| formula | symmetry | method | result |
|---|---|---|---|
| La4PdCu3 | #25 | r2SCAN | average QTAIM charge of La 1.20 e; average QTAIM charge of Pd -1.46 e; average QTAIM charge of Cu -1.11 e |
| Nd2As4O9 | #2 | r2SCAN shifted to the HSE06 gap | n at 589 nm along the indicatrix axis 23° from the crystallographic c axis 1.94; index of refraction at 34° to the a-axis for a wavelength of 589 nm 1.98; refractive index for 589 nm light polarised at an angle of 16° to the b-axis 2.01 |